Simulation summary

r²SCAN+rVV10 gives NaLi2F3 (sodium lithium fluoride) in P-62m, no. 189 a calculated band-gap energy of 6.82 eV.

DD-r²SCANH with spin-orbit coupling gives cation-ordered rock-salt Li3NbO4 a calculated band-gap energy of 6.78 eV.

an optimally tuned hybrid (PBE-based) gives Lu2HgO2Br4 in C2/m a SR exact-exchange weight from optimal tuning of 40.5 % and a ⟨r²⟩ − ⟨r⟩² of the Wannier function used for tuning of 2.03 Å².

GW (G0W0 from r²SCAN) predicts that BSeF in Amm2, no. 38 (start: r²SCAN) has a calculated band-gap energy of 4.15 eV.

r²SCAN gives intermetallic CaPdCu2Be2 in Cmmm, no. 65 an E_form of -0.28 eV atom⁻¹.

r²SCAN gives HfO2 (hafnium oxide) in Pbcn, no. 60 a calculated density of 9.51 g cm⁻³ and a cohesion energy of 7.79 eV atom⁻¹. Measurements on HfO2 (monoclinic, P21/c) find a cohesive energy of 7.81 eV per atom (atomization enthalpy at 298 K, thermochemical cycle). Measurements on HfO2 (phase not stated) find a density of 10.108 g/cm³ (X-ray diffraction).

r²SCAN, quasi-harmonic to first order predicts that MgBe4S5 in I-4 has a r²SCAN orientation-averaged coefficient of linear thermal expansion at 300 K of 6.9 ×10⁻⁶ K⁻¹, a mean α_L (r²SCAN, 300–1000 K) of 8.9 ×10⁻⁶ K⁻¹, a mode-averaged Grüneisen parameter at 300 K calculated with the r²SCAN functional of 0.89 and an isochoric temperature derivative of pressure at 300 K from r2SCAN of 1.76 MPa/K.

HSE06 predicts that Rb2(N3)Br in I4/mcm, no. 140 has a calculated E_g^dir of 5.11 eV.

PBEsol predicts that LiMoAlSi (lithium molybdenum aluminum silicide) in P4/nmm, no. 129 has a volume of 13.4 A^3/atom.

r²SCAN predicts that Ta3Ru4Rh2B6 in P1 has an E_form of -0.57 eV atom⁻¹.

r²SCAN gives intermetallic Zr6IrPb2 in P-62m, no. 189 a magnetic moment of 0.00 μ_B/atom.

r²SCAN predicts that dolomite CaMg(CO3)2 has a calculated band-gap energy of 5.87 eV.